CdZn4Se3Te2 in #44 by PET-OMat-S (machine-learned potential) -> E_f -0.58 eV/atom
Sc3SbSe2 in #15 by DFT (r2SCAN) -> E_f -1.58 eV/atom